Simulation summary

Within DFT (PBEsol), tetragonal V2MoWO10 in P-4 is found to have a V/N of 13.7 Å3/atom. Nitrogen substituting for oxygen (next to 3 Sn) in monoclinic Mn2Sn3O8 in C2/m (1/16 substitution) was studied in DFT (r2SCAN), where its cell parameter a equals 10.17 angstrom, its b-axis lattice constant equals 6.153 angstrom, its unit-cell edge length c equals 5.413 angstrom, its average nearest-neighbor distance at the 3-coordinate dopant site equals 2.060 angstrom and its relative change in volume per atom equals -1.013 %. Within DFT (PBEsol), a tetragonal Ti2CuH2(100) slab in I4/mmm (6.2 Å slab) is found to have a computed Eg of 0.00 eV. monoclinic Au3Al3Se5S in Cm was studied in DFT (PBEsol) (remark: doubtful), where its hole effective mass mh* harmonically averaged over directions equals 0.514 m_0. Within BLYP, an orthorhombic CdHg2SSe2(100) slab in Cmc21 (19.2 Å slab) (remark: doubtful: it includes the strain energy of another functional's geometry) is found to have a specific surface energy of 0.03 J/m². Within optB88-vdW, a (101) film of Ta3WRu2 (about 9 Å thick ({310} on the underlying cubic axes), with Pt for the outermost Ru) is found to have a workfunction of 4.86 eV. Within DFT (r2SCAN), tetragonal Cr4Rh4Ni5 in I4/m is found to have a V/N of 11.8 Å3/atom. Within optPBE-vdW, the neutral gallium vacancy (5-fold site) in monoclinic Hf3Cu6Ga5 in C2/m (supercell size: 28 atoms) is found to have a density of states within about 0.4 eV of the Fermi energy of 0.464 states/eV per atom.